Calculated properties

At the DFT-r2SCAN level, an In atom (bonded to 5 O; 3.55 Å from the defect) at an O vacancy holding one H (charge +1; as H on metal; the missing O was bonded to 2 In and 1 Ga; nearest metals In at 1.9 Å, Ga at 2.0 Å, In at 2.5 Å, In at 3.4 Å and In at 3.4 Å) in a-In-Ga-O (cation ratio In:Ga = 2:1) (remark: such values missed their lab check, which had only other elements; a learned potential made the glass) shows a QCC C_Q for In-115 of 336 MHz and a η (EFG) of 0.70. At the r²SCAN with semicore states level, an In atom (bonded to 6 O at 2.07 to 2.61 Å) in non-crystalline In–Ga–Zn oxide with [In]:[Ga]:[Zn] = 4:1:1 (non-defective cell, melt-quench realization 5) (remark: such values missed their lab check, which had only other elements; a learned potential made the glass) shows a QCC C_Q for In-115 of -227 MHz. At the LAK on r²SCAN geometries level, an In atom (with a share of the trapped electrons; neighbours O at 2.08, 2.18 and 2.24 Å; nearest metal In at 2.97 Å; 1.56 Å from the defect) at an O vacancy (charge 0; the missing O was bonded to 3 In; nearest metals In at 1.6 Å, In at 2.2 Å, In at 2.6 Å, In at 2.8 Å and Ga at 3.0 Å) in a-In-Ga-O (cation ratio In:Ga = 3:1) (remark: such values missed their lab check, which had only other elements; a learned potential made the glass) shows a QCC C_Q for In-115 of -303 MHz and a η (EFG) of 0.39. At the r²SCAN with semicore states level, an In atom (bonded to 6 O at 2.10 to 2.23 Å) in amorphous In-Zn oxide (In:Zn = 2:1) (defect-free, quenched sample 3) (remark: such values missed their lab check, which had only other elements; a learned potential made the glass) shows a QCC C_Q for In-115 of 191 MHz. At the DFT-r2SCAN level, an In atom (bonded to 5 O; 2.59 Å from the defect) at an O vacancy (charge +2; the missing O was bonded to 4 In; nearest metals In at 2.3 Å, In at 2.4 Å, In at 2.6 Å, In at 2.7 Å and Ga at 3.3 Å) in non-crystalline In–Ga–Zn oxide with [In]:[Ga]:[Zn] = 3:2:1 (remark: such values missed their lab check, which had only other elements; a learned potential made the glass; the structure isn't a minimum in HSE06) shows a QCC C_Q for In-115 of 177 MHz and a η (EFG) of 0.69.